Q: What does PBEsol give for LaF<sub>3</sub> in P6<sub>3</sub>/mmc (-2% axial strain in the [0001] direction)?
A: The median optical transition energy is 11.39 eV, the total energy per atom referenced to zero strain is 4.473 meV per atom and the uniaxial stress (tension positive) is -4.991 GPa.

Task: estimate the r2SCAN result for Mn6FeInO2 in Fm-3m (-1.2% biaxial strain in the (001) plane).
Answer: mass per unit volume 6.507 g/cm³, mean NN distance 2.202 angstrom, min. In–1NN distance 2.864 angstrom, maximum distance from In to its first-shell neighbors 2.896 angstrom and out-of-plane strain normal to (001) 1.012 %

Q: What does r2SCAN give for AgHg<sub>2</sub>InS<sub>4</sub> in Cm?
A: The mean atomic volume is 25.4 Å3/atom.

Task: estimate the HSE06 result for Sr<sub>3</sub>Ca<sub>3</sub>HfO<sub>8</sub> in C2/m (+2% uniaxial deformation along [001], cell otherwise fixed).
Answer: calculated smallest direct gap 5.379 eV, total energy per atom referenced to zero strain 3.138 meV per atom and uniaxial stress (tension positive) 3.356 GPa

Task: estimate the PBEsol result for YLuH<sub>2</sub>O<sub>2</sub>S<sub>2</sub> in Pm (under biaxial strain of +2.4% in the (001) plane).
Answer: onset energy of strong light absorption (abs. coeff. 10/μm) 3.536 eV, R at 589 nm 18.50 %, refractive index at 589 nm 2.510, absorption index k at 589 nm 0.000 and absorption index k at 193 nm 1.483

Task: estimate the r2SCAN-L result for PuAsTe in P4/nmm.
Answer: calculated VBM–CBM gap 0.00 eV

Task: estimate the HSE06 result for Sn4Ge4SeSTe6 in Pm (biaxial ε∥ = +2%, (001) plane).
Answer: calculated smallest direct gap 0.590 eV, total energy per atom referenced to zero strain 0.072 meV per atom and average in-plane stress (σ<sub>xx</sub> + σ<sub>yy</sub>)/2 (tensile > 0) -0.194 GPa

Q: What does BLYP give for BaYAgTe<sub>3</sub> in Cmcm?
A: The calculated smallest direct gap is 1.232 eV.

Task: estimate the LDA result for CrMoPt6 in P-6m2.
Answer: magnetization M 0.33 Bohr magnetons per atom

Q: What does LAK give for Ca<sub>3</sub>SO<sub>6</sub> in R-3?
A: The mean atomic volume is 11.4 Å3/atom.

Task: estimate the SevenNet-0 (machine-learned potential) result for RuPt<sub>6</sub>Ni in P4/mmm.
Answer: polycrystalline shear modulus in the Voigt-Reuss-Hill approximation 57.35 GPa, E<sub>Hill</sub> 159.3 GPa, elastic constant C<sub>11</sub> 276.3 GPa, elastic constant C<sub>12</sub> 219.0 GPa, elastic constant C<sub>13</sub> 223.0 GPa and elastic constant C<sub>33</sub> 273.1 GPa

Task: estimate the MS-B86bl result for IrMoO<sub>5</sub> in Amm2 (pressurized to 4 GPa).
Answer: calculated VBM–CBM gap 0.00 eV